{"compound": "FeRuCoNi", "space_group": "Fmmm", "method": "BEEF-vdW", "remark": "doubtful: it includes the strain energy of another functional's geometry", "energy of mixing from Ru2CoNi and Fe2CoNi in the Pmmm structure [meV/atom]": 22.97}